DFT results

Formula & Space group & Case & Theory & Refractive index at 204 nm on HSE06's bands & Birefringence at 204 nm on HSE06's bands \\
\hline
Ba3SeO6 & R-3, #148 & wavelength: 204 & DFT-HSE06 & 2.40 & 0.058 \\